First-principles data

At the HSE06+D3(BJ) level, ordered SnTaS0.5Se3.5 (No. 156) (+0.8% biaxial strain in the (0001) plane) shows a near-Fermi-level density of states (DOS, window half-width ≈ 0.4 eV) of 0.270 states/eV per atom. According to HSEsol, Co6Mg3Al2Si (No. 71) (at 4.5 GPa) has a near-Fermi-level density of states (DOS, window half-width ≈ 0.4 eV) of 0.197 states/eV per atom. At the r²SCAN level, CaAl2As2 (No. 194) shows a calculated density of 3.483 g/cm^3, an average nearest-neighbor distance ⟨dNN⟩ of 2.613 angstrom, a unit-cell edge length a of 3.966 angstrom, a unit-cell edge length c of 17.07 angstrom and a mean Al-site bond distance (CN = 4) of 2.531 angstrom. At the BLYP level, Cd2Hg2ZnTe5 (I-4m2) (remark: doubtful: the gap is so narrow that the bands may be crossed or inverted) shows a calculated VBM–CBM gap of 0.1 eV. According to rVV10, C8H4N2 (No. 14) (at 4.5 GPa) has a calculated VBM–CBM gap of 2.6 eV. At the HSE level, Nb2CoAl4 (Cm) (spins alternating (010) planes) shows a near-Fermi-level density of states (DOS, window half-width ≈ 0.4 eV) of 0.240 states/eV per atom and a maximum site-projected spin moment of 1.826 μ_B. According to GGA-PBEsol, Zn4Ag3 (No. 139) has a cell volume per atom of 15 Å^3/atom. According to AM05, ordered Ba0.75Sr0.25NiO2 (No. 44) (+0.5% uniaxial strain along [001]) (remark: doubtful: the gap is so narrow that the bands may be crossed or inverted) has a calculated VBM–CBM gap of 0.1 eV. At the r²SCAN level, V4TiC5 (No. 166) (at 1.5 GPa) shows a cell volume per atom of 9 Å^3/atom. At the HSE level, AgZn2GaO4 (No. 121) (at 8 GPa) shows a relative volume change of -5.503 %. According to GGA-PBEsol, Fe7Pd (No. 139) (on the lattice of Fe7Ni) has a total magnetic moment per atom of 2.1 μB per atom. At the HSE06+D3 level, In4Ga2Se5S (No. 156) (at 2 GPa) shows a relative volume change of -7.099 %.